BaCa₂S₃ (space group Immm, orthorhombic)
functional: DFT (PBEsol)
remark: doubtful
mean electron effective mass: 0.41 m_e